DFT results

## clean (101) facet of anatase-phase TiO2, ordered monolayer of the thiol C6H6S (R-SH → RS* + H*, R = phenyl, H* on a surface anion), 3.45 molecules/nm², 2 per cell
optB88-vdW on rev-vdW-DF2 geometries results
remark: not checked against measurements
ΔE_rxn per molecule (vs uncoated surface + gas, negative if favourable): -1.17 eV

## pristine (110) facet of W, ordered monolayer of the carboxylic acid C7H6O2 (R-COOH → RCOO* + ½ H2, R = phenyl), 4.72 molecules/nm², 2 per cell
r2SCAN+rVV10 on rev-vdW-DF2 geometries results
remark: not checked against measurements
ΔE_rxn per molecule (vs uncoated surface + gas, negative if favourable): -2.69 eV
bare-substrate work function: 5.02 eV

## pristine (0001) facet of Co, ordered monolayer of the alkyne C6H10 (R-C≡CH → RCC* + ½ H2, R = butyl), 4.76 molecules/nm², 1 per cell
rev-vdW-DF2 results
remark: not checked against measurements
ΔE_rxn per molecule (vs uncoated surface + gas, negative if favourable): -2.36 eV
reaction energy per unit area relative to the uncoated surface and gas-phase molecules (negative = favorable): -11.2 eV/nm²
bare-substrate work function: 5.22 eV

## bare α-Al2O3(0001), ordered monolayer of the phosphonic acid C10H6F17O3P (R-PO(OH)2 → RPO3H* + H*, R = 1H,1H,2H,2H-perfluorodecyl, H* on a surface anion), 2.56 molecules per nm², 1 per cell
rev-vdW-DF2 results
remark: not checked against measurements; protons moved, so the layer isn't quite the equation's product; includes a rearrangement of the surface
ΔE_rxn per molecule (vs uncoated surface + gas, negative if favourable): -4.84 eV
reaction energy per unit area relative to the uncoated surface and gas-phase molecules (negative = favorable): -12.4 eV/nm²

## bare monoclinic HfO2(001), ordered monolayer of the alcohol C18H38O (R-OH → RO* + H*, R = octadecyl, H* on a surface anion), 3.79 molecules per nm², 1 per cell
rev-vdW-DF2 results
remark: not checked against measurements
ΔE_rxn per molecule (vs uncoated surface + gas, negative if favourable): -3.56 eV
reaction energy per unit area relative to the uncoated surface and gas-phase molecules (negative = favorable): -13.5 eV/nm²

## pristine (100) facet of Cu, ordered monolayer of the phosphonic acid C6H7O3P (R-PO(OH)2 → RPO3H* + ½ H2, R = phenyl), 5.26 molecules/nm², 2 per cell
optB88-vdW on rev-vdW-DF2 geometries results
remark: not checked against measurements; a proton has passed between the heads, so the equation gives their average form
ΔE_rxn per molecule (vs uncoated surface + gas, negative if favourable): -1.96 eV

## pristine m-ZrO2(-111), ordered monolayer of the carboxylic acid C7H6O2 (R-COOH → RCOO* + H*, R = phenyl, H* on a surface anion), 2.25 molecules/nm², 1 per cell
r2SCAN+rVV10 on rev-vdW-DF2 geometries results
remark: not checked against measurements
ΔE_rxn per molecule (vs uncoated surface + gas, negative if favourable): -2.90 eV

## bare monoclinic WO3(001), ordered monolayer of the phosphonic acid C11H25O4P (R-PO(OH)2 → RPO3H* + H*, R = 11-hydroxyundecyl, H* on a surface anion), 3.69 molecules per nm², 2 per cell
optB88-vdW on rev-vdW-DF2 geometries results
remark: not checked against measurements; protons moved, so the layer isn't quite the equation's product
ΔE_rxn per molecule (vs uncoated surface + gas, negative if favourable): -3.33 eV